DFT results

Cu4 Ni1 Se8 Zn1 (space group R3m, #160) by TM (remark: doubtful: it includes the strain energy of another functional's geometry) -> formation energy referenced to the F-43m phases of Zn<sub>5</sub>NiSe<sub>8</sub> and Cu<sub>5</sub>NiSe<sub>8</sub> 3.741 meV atom⁻¹